Simulation summary

We ran r2SCAN with HSE06 band edges on a Se-site vacancy (V_Se) in Cu₂In₂Se₃S (C2, no. 5) (site 4c at 0.25 0.24 0.22, in the growth that favours it most) and found that its energy of defect formation with the Fermi level at the gap centre is 1.23 eV.